Calculated properties

Formula; Space group; Functional; Volume per atom [A^3/atom]
Ca4ZnO5; I4; SevenNet-l3i5+D3(BJ) (machine-learned potential); 13.0
BeHg₄Se₃TeS; C2, no. 5; r²SCAN; 27.1
MoReS₃Te; Pmn2₁, no. 31; r2SCAN+D3(BJ); 19.4
Al₂SiS; I-42d, no. 122; r²SCAN; 21.6
ScV₃O₆; R3, no. 146; PET-OMat-S (machine-learned potential); 11.0
BaAuZn₂Si; I4mm, no. 107; GGA-PBEsol; 20.7
YNb2Ru3; P4/mmm; GGA-PBEsol; 16.7
Ti3Ru3Ir2PtSn3; Imm2; r²SCAN; 15.7
NaHCl₂; Pnnm, no. 58; GGA-PBEsol; 20.8
CsTlTeSe2; C2/m; r2SCAN+rVV10; 35.2
Y₃RhGa₃Si₂; P-62m, no. 189; GGA-PBEsol; 18.6
LaCuRhGe₂; I-4m2, no. 119; r²SCAN; 18.5
Zn₄SSePoTe; I-4, no. 82; r²SCAN; 25.3
ScRh₂Si₂; I4/mmm, no. 139; r²SCAN; 15.4
MgCdHgS3; Imm2; PET-OMat-S (machine-learned potential); 25.3
MnFe₃Co₂; Cmmm, no. 65; r²SCAN; 11.7